Simulation summary

* KCuSe [#194], neutral vacant Se site, cell size N_atoms = 24: r²SCAN theoretical max. energy gap near E_F 0.319 eV, theoretical occupied-unoccupied gap 0.319 eV
* Ta4Nb2VC7 [R3m], Si substituting for C (site 6 of 7), 14.3% Si: r²SCAN lattice parameter along the a axis 3.127 Å, c 58.08 Å, avg. dopant–NN distance (6 neighbors) 2.805 Å, ΔV_atom/V_atom 7.819 %
* TiGeTe6 [#12], sheet, 2 layers thick: r2SCAN+D3(BJ) ionization potential 4.89 eV
* Mg3ZnO4 [Imm2], (100) surface, 5.2 Å film: GGA-PBEsol electron affinity χ 2.88 eV